DFT results

surface-bound NO on aluminum-terminated NiAl(100)
functional: optB88-vdW//rev-vdW-DF2
remark: the same calculation in rev-vdW-DF2 missed its lab check
energy of adsorption (negative = exothermic): -4.13 eV
formation energy E_f with respect to gaseous NH3, H2O and H2: -0.03 eV

MoO2(acac)2 adsorbed on Mo(321) precovered with 5.4 Si per nm², 1.67 nm² cell, acac: acetylacetonate
functional: rev-vdW-DF2
remark: this method missed its lab check on clean surfaces
energy of adsorption (negative = exothermic): -4.01 eV

SiH3N(CH3)2/N(CH3)2-covered δ-Ni2Si(100) (b < a < c, Ni-terminated, 3.8 N(CH3)2/nm²), simulation cell of 1.05 nm² in the surface plane
functional: optB88-vdW//rev-vdW-DF2
remark: the same calculation in rev-vdW-DF2 missed its lab check on clean surfaces; the surface itself rearranges; the layer rearranges into a higher form than its reference, and a lower one may exist
energy of adsorption (negative = exothermic): -1.42 eV

O2 surface species on C54-TiSi2(131) with Si and Ti in the outermost layer (axis lengths a < b < c)
functional: optB88-vdW//rev-vdW-DF2
remark: the same calculation in rev-vdW-DF2 missed its lab check; some starts fell apart, so it may be short-lived
energy of adsorption (negative = exothermic): -3.29 eV
formation energy relative to H2O(g) and H2(g): 1.48 eV

Si2H6 adsorbed on Si-terminated tetragonal MoSi2(112) precovered with 8.1 Cl per nm², 1.24 nm² cell
functional: r²SCAN+rVV10//rev-vdW-DF2
remark: the same calculation in rev-vdW-DF2 missed its lab check on clean surfaces; the surface itself rearranges; the layer has a lower arrangement that the search missed; may include a further rebuilding of the surface
energy of adsorption (negative = exothermic): -0.36 eV
adsorption energy difference from the bare surface (positive if weaker): 0.01 eV

ZrCp(NMe2)3 adsorbed on hydroxylated monoclinic ZrO2(-111), with 4.5 bridging OH per nm², 0.75 intact molecules per nm²
functional: RPBE-D3//r²SCAN+rVV10
remark: not checked against measurements; partly dissociated, with a bond stretched by over 18%; a bond of the surface opens
adsorption energy, defined as E(adsorbate/surface) − E(surface) − E(free adsorbate): -1.54 eV

dicobalt hexacarbonyl tert-butylacetylene adsorbed on bare GaN(10-10), 0.55 intact molecules per nm²
functional: ωB97M-V//r²SCAN+rVV10
remark: not checked against measurements; at best metastable, as a reacted form is lower in r2SCAN+rVV10
adsorption energy, defined as E(adsorbate/surface) − E(surface) − E(free adsorbate): -3.93 eV

BF3 on a fluorinated β-Ga2O3(010) slab with 2.9 terminal and 8.7 bridging F per square nanometre, 0.73 intact molecules per nm²
functional: ωB97M-V//r²SCAN+rVV10
remark: not checked against measurements; the surface is metastable, as it has a lower form
adsorption energy, defined as E(adsorbate/surface) − E(surface) − E(free adsorbate): -1.16 eV

NiCp2 adsorbed on Ni/Si-terminated NiSi(111) precovered with 5.2 Cl per nm², simulation cell of 1.54 nm² in the surface plane
functional: RPBE//rev-vdW-DF2
remark: the same calculation in rev-vdW-DF2 missed its lab check on clean surfaces; the layer rearranges into a higher form than its reference, and a lower one may exist; the search may have missed a lower arrangement of the layer
energy of adsorption (negative = exothermic): 0.48 eV
adsorption energy difference from the bare surface (positive if weaker): 1.15 eV

EtOH adsorbed on zinc-blende ZnS(110), with one H2S for each top Zn, a third of them split into SH and H, 0.82 intact molecules per nm²
functional: rev-vdW-DF2//r²SCAN+rVV10
remark: not checked against measurements
adsorption energy, defined as E(adsorbate/surface) − E(surface) − E(free adsorbate): -0.54 eV

c-C(CH3)CH2CH2CH2CH on HfN(100) with mixed Hf/N termination
functional: optB88-vdW//rev-vdW-DF2
remark: the same calculation in rev-vdW-DF2 missed its lab check
energy of adsorption (negative = exothermic): -1.25 eV
formation energy relative to CH4(g) and H2(g): 4.00 eV

N adatom on a bare Re(0001) slab, coverage of 0.95 nm⁻²
functional: RPBE
remark: the same calculation in r2SCAN+rVV10 missed its lab check
adsorption energy, defined as E(adsorbate/surface) − E(surface) − E(free adsorbate): -6.23 eV
E(adsorbate/surface) − E(surface) − ½E(N2): -1.17 eV

ScCp2Cl adsorbed on Al/Sc-terminated Al3Sc(111) precovered with 10.3 Sc per nm², simulation cell of 2.03 nm² in the surface plane
functional: RPBE//rev-vdW-DF2
remark: the same calculation in rev-vdW-DF2 missed its lab check on clean surfaces; the program warned about an electronic state; an adsorbed state may be short-lived; it may split as it lands
energy of adsorption (negative = exothermic): -1.32 eV

AlEt3 adsorbed on aminated monoclinic HfO2(001), with 3.8 bridging NH2 and 3.8 bridging OH per nm², coverage 0.95 per nm², intact
functional: r²SCAN+rVV10
remark: not checked against measurements; counts from the monomer, though the vapour can be largely dimers; the surface is metastable, as it has a lower form
adsorption energy, defined as E(adsorbate/surface) − E(surface) − E(free adsorbate): -1.82 eV

O2 on α-quartz SiO2(10-10) hydroxylated with 7.6 vicinal ≡Si–OH per nm², 0.76 intact molecules per nm²
functional: RPBE-D3//r²SCAN+rVV10
remark: the same calculation in r2SCAN+rVV10 missed its lab check
adsorption energy, defined as E(adsorbate/surface) − E(surface) − E(free adsorbate): -0.09 eV

W(CO)6 on pristine cubic (bixbyite) Y2O3(111), 0.52 intact molecules per nm²
functional: HSE06-D3//r²SCAN+rVV10
remark: not checked against measurements
adsorption energy, defined as E(adsorbate/surface) − E(surface) − E(free adsorbate): -2.28 eV

iPrOH adsorbed on fluorinated bixbyite In2O3(111), with 3.4 bridging F per nm², coverage 0.56 per nm², intact
functional: r²SCAN+rVV10
remark: not checked against measurements
adsorption energy, defined as E(adsorbate/surface) − E(surface) − E(free adsorbate): -1.48 eV

TiCpCl3 adsorbed on Al-terminated Al3Ti(110) precovered with 5.0 C2H5 per nm², simulation cell of 1.4 nm² in the surface plane
functional: RPBE//rev-vdW-DF2
remark: the same calculation in rev-vdW-DF2 missed its lab check on clean surfaces
energy of adsorption (negative = exothermic): 0.26 eV

O3 adsorbed on Ir(211) precovered with 1.6 (EtCp) per nm², 1.82 nm² cell
functional: RPBE//rev-vdW-DF2
remark: the same calculation in rev-vdW-DF2 missed its lab check on clean surfaces; includes a transfer of charge that depends on the cell, and is probably overstated; an adsorbed state may be short-lived; only a state on top of the layer, and a chemisorbed one may have been missed; it may split as it lands
energy of adsorption (negative = exothermic): -0.48 eV

NF3 adsorbate on a substrate-free WSe2 monolayer, 0.66 intact molecules per nm²
functional: HSE06-D3//r²SCAN+rVV10
remark: not checked against measurements
adsorption energy, defined as E(adsorbate/surface) − E(surface) − E(free adsorbate): -0.17 eV

B2H6 adsorbed on bare rutile-phase SnO2(110), 0.78 intact molecules per nm²
functional: r²SCAN+rVV10
remark: not checked against measurements; depends on the slab's thickness; at best metastable, as a reacted form is lower in r2SCAN+rVV10
adsorption energy, defined as E(adsorbate/surface) − E(surface) − E(free adsorbate): -0.85 eV

CoCp2 adsorbed on Ge(100)-(2×1), with one Cl on each dimer atom, 0.78 intact molecules per nm²
functional: r²SCAN+rVV10
remark: not checked against measurements; the gap nearly closes, so it's sensitive to the cell and method
adsorption energy, defined as E(adsorbate/surface) − E(surface) − E(free adsorbate): -1.08 eV

SiBr3I adsorbed on Si-terminated HfSi(210) (axes b < c < a)
functional: r²SCAN+rVV10//rev-vdW-DF2
remark: the same calculation in rev-vdW-DF2 missed its lab check; an adsorbate has partly split; a pose with a barely broken bond is lower; some starts fell apart, so it may be short-lived
energy of adsorption (negative = exothermic): -2.33 eV
formation energy (gas-phase reference states: HBr, SiH4, HI, H2): -5.36 eV

SiH3Cl adsorbed on Co/Si-terminated CoSi(100) precovered with 3.4 CO per nm², 1.17 nm² cell
functional: rev-vdW-DF2
remark: this method missed its lab check on clean surfaces; it may split as it lands
energy of adsorption (negative = exothermic): -1.68 eV

ZrCp(NMe2)3 adsorbed on bare GaAs(110), 0.74 intact molecules per nm²
functional: r²SCAN+rVV10
remark: this method missed its lab check
adsorption energy, defined as E(adsorbate/surface) − E(surface) − E(free adsorbate): -1.56 eV

CF4 adsorption complex on clean Cu(100), 0.99 intact molecules per nm²
functional: r²SCAN+rVV10
remark: this method missed its lab check
adsorption energy, defined as E(adsorbate/surface) − E(surface) − E(free adsorbate): -0.21 eV

I adatom on CsCl-type RuSi(110) with a mixed Ru/Si termination and a preadsorbed Cl coverage of 7.2 nm⁻², simulation cell of 0.97 nm² in the surface plane
functional: RPBE//rev-vdW-DF2
remark: the same calculation in rev-vdW-DF2 missed its lab check on clean surfaces; the layer rearranges into a higher form than its reference, and a lower one may exist
energy of adsorption (negative = exothermic): -1.29 eV
adsorption energy difference from the bare surface (positive if weaker): 0.83 eV

NH3 adsorbed on the Ru(10-15) surface with 1.8 preadsorbed Cp ligands per nm², simulation cell of 1.69 nm² in the surface plane
functional: rev-vdW-DF2
remark: this method missed its lab check on clean surfaces
energy of adsorption (negative = exothermic): -1.05 eV

SiCl3F adsorbed on Si/Ti-terminated Ti5Si3(0001)
functional: optB88-vdW//rev-vdW-DF2
remark: the same calculation in rev-vdW-DF2 missed its lab check; the program warned about an electronic state
energy of adsorption (negative = exothermic): -2.37 eV
formation energy (gas-phase reference states: HF, SiH4, HCl, H2): -6.13 eV

SiH2Cl2 on Si-terminated NiSi2(111) with 1.7 preadsorbed PF3 per nm², simulation cell of 1.15 nm² in the surface plane
functional: r²SCAN+rVV10//rev-vdW-DF2
remark: the same calculation in rev-vdW-DF2 missed its lab check on clean surfaces; an adsorbed state may be short-lived
energy of adsorption (negative = exothermic): -0.37 eV
adsorption energy difference from the bare surface (positive if weaker): 0.00 eV

CF4 adsorbed on Rh(100)
functional: rev-vdW-DF2
remark: this method missed its lab check
energy of adsorption (negative = exothermic): -0.15 eV
formation energy E_f with respect to gaseous HF, CH4 and H2: 2.36 eV

EtSH adsorbed on bare amorphous Al2O3, coverage 0.90 per nm², intact
functional: ωB97M-V//r²SCAN+rVV10
remark: not checked against measurements; one small patch, and a learned potential made the glass; at best metastable, as a reacted form is lower in r2SCAN+rVV10
adsorption energy, defined as E(adsorbate/surface) − E(surface) − E(free adsorbate): -1.17 eV